First-principles data

Compound; Space group; Functional; Result
CsZnCl3; Amm2; r2SCAN+rVV10; formation energy from the elements -1.84 eV atom⁻¹
LiRhBeAl; F-43m; PBE; net spin moment 0.00 μB per atom
Cu3Au-type ScIr3; -; r2SCAN; "α_sol (flat surface) 30 %; negative of the ratio of the real to the imaginary part of the permittivity at 633 nm 0.32; R(633 nm) 66 %; visible light transmission (VLT) at 10 nm film thickness 16 %; variation of reflectance R with polarisation at 633 nm 0 points; imaginary part of the interband dielectric function averaged over 800–2500 nm 58.2"
Cd2SiO4; I-42m; HSE06; calculated energy band gap 3.39 eV
CsCl-type LaMg; -; r2SCAN+rVV10; "D_calc 4.36 g/cm3; formation energy with respect to competing phases -6 meV per atom; E_coh 3.14 eV atom⁻¹; density of states at the Fermi level 1.04 per eV per atom"
LiNbO2; P63/mmc; Boltzmann equation in r2SCAN; "lattice thermal conductivity (κ_xx + κ_yy + κ_zz)/3 at room temperature (r2SCAN, BTE) 20.19 W m-1 K-1; phonon thermal conductivity for 20 nm grains at room temperature calculated with r2SCAN 9.7 W m-1 K-1"
RbInAl2Te5; Cm; r2SCAN+rVV10; net spin moment 0.00 μB per atom
CuI5Br4; I-4; r2SCAN+rVV10; "D_calc 4.49 g/cm3; E_coh 1.76 eV atom⁻¹"